Computed values

## InGaZnO4 in the amorphous phase, Zn atom (bonded to 3 O at 1.87 to 1.91 Å), defect-free, quenched sample 4
r2SCAN with semicore states results
remark: such values missed their lab check; a learned potential made the glass
quadrupole coupling C_Q of ⁶⁷Zn: 55.6 MHz

## amorphous In-Ga-Zn oxide (In:Ga:Zn = 10:1:1), Zn atom (bonded to 4 O; 2.76 Å from the defect) at an O vacancy holding two H (charge +2; as one H on metal and a hydroxyl; the missing O was bonded to 2 In, 1 Ga and 1 Zn; nearest metals In at 2.1 Å, Zn at 2.2 Å, In at 2.2 Å, Ga at 2.4 Å and Ga at 3.7 Å)
r2SCAN results
remark: such values missed their lab check; a learned potential made the glass
quadrupole coupling C_Q of ⁶⁷Zn: 28.1 MHz
field-gradient asymmetry η: 0.47